Calculated properties

With r²SCAN ΔSCF on r²SCAN+rVV10 geometries, we obtain for an N atom (bonded to 2 C and Hf) of intact adsorbed HfCp(NMe2)3 on fluorinated m-HfO₂(001) with 7.6 bridging F/nm² (adsorbate coverage of 0.95 per nm²) (remark: its lab check passed, but had no case like this; one of several forms of this termination; the surface is metastable, as it has a lower form) a core-level N 1s binding energy (from the vacuum level of the adsorbate-free surface, calibrated to one measured line) of 403.38 eV.